DFT results

diamond cubic Si (Fd-3m), Au on Si's site, charge +1, spin 1, about Cs symmetry, nucleus: Si with 4 Si at 2.35 to 2.36 Å, 5.94 Å from the atom with the most spin, mean of 2 alike | PBEsol on HSE06 geometries (remark: the ground state is unsure; the isotropic part lacks core polarization) | ²⁹Si Fermi contact term -8.58 MHz | ²⁹Si anisotropic hyperfine parameter b (with A∥ = a + 2b) -2.16 MHz